With r²SCAN, we obtain for V₂Zr₂C₃ (C2/m, #12) a defect-free London length λ_L of 82 nm, a ξ_clean (r²SCAN, incl. spin-orbit coupling correction, if any) of 715 nm, a λ⟨ω²⟩ (r2SCAN, with any SOC correction) of 617 meV² and a r2SCAN logarithmically averaged phonon energy ħω_log, with the spin-orbit coupling correction if any of 26.2 meV.
With r²SCAN, we obtain for NbZr₅C₆ (C2/m, #12) a defect-free London length λ_L of 53 nm, a ξ_clean (r²SCAN, incl. spin-orbit coupling correction, if any) of 2001 nm, a λ⟨ω²⟩ (r2SCAN, with any SOC correction) of 884 meV² and a r2SCAN logarithmically averaged phonon energy ħω_log, with the spin-orbit coupling correction if any of 37.6 meV.